Simulation summary

Sn6TeSe2S3 (C2/m); r2SCAN+rVV10; plasma frequency: 0.84 eV; rms Fermi velocity: 4.64 ×10⁵ m/s; resistivity times mean free path: 342 ×10⁻¹⁶ Ω m²; lowest plasma frequency: 0.69 eV; highest plasma frequency: 0.95 eV; resistivity times mean free path along best axis: 262 ×10⁻¹⁶ Ω m²
Pd2Ba2SbAs (P-6m2); r2SCAN+rVV10; plasma frequency: 4.23 eV; rms Fermi velocity: 5.05 ×10⁵ m/s; resistivity times mean free path: 18.3 ×10⁻¹⁶ Ω m²; lowest plasma frequency: 0.79 eV; highest plasma frequency: 5.14 eV; resistivity times mean free path along best axis: 12.6 ×10⁻¹⁶ Ω m²
AlAu5Pd6 (Immm); DFT (r2SCAN); plasma frequency: 5.58 eV; rms Fermi velocity: 8.51 ×10⁵ m/s; resistivity times mean free path: 13.9 ×10⁻¹⁶ Ω m²; lowest plasma frequency: 5.51 eV; highest plasma frequency: 5.65 eV; resistivity times mean free path along best axis: 13.4 ×10⁻¹⁶ Ω m²
TiTaAl (Pnma); DFT (r2SCAN); plasma frequency: 2.14 eV; rms Fermi velocity: 2.05 ×10⁵ m/s; resistivity times mean free path: 23.9 ×10⁻¹⁶ Ω m²; lowest plasma frequency: 1.85 eV; highest plasma frequency: 2.50 eV; resistivity times mean free path along best axis: 18.5 ×10⁻¹⁶ Ω m²